compound; space group; observed; theory; result
trigonal PbO2; P-3m1; PbO2 (plattnerite, P42/mnm): density = 9.64 g/cm³; HSE06+D3; "calculated minimum direct band gap 1.84 eV; mass per unit volume 9.38 g/cm3"
tetragonal BiMgNa; P4/nmm; -; HSE06 with spin-orbit coupling; calculated VBM–CBM gap 0.1 eV
D019 GaFe3; -; GaFe3 (Fm-3m): ordered moment = 1.5 μB (for Fe, 298 K, site A); r2SCAN; "largest site-resolved magnetic moment 2.61 μB; magnetization 1.76 T; magnitude of the spin polarization at the Fermi level 22 %; E(lowest non-FM order) − E(FM) 60.7 meV per magnetic atom"
tetragonal ZnSrF4; I41/a; -; r²SCAN+rVV10; net magnetization 0.0 μB/atom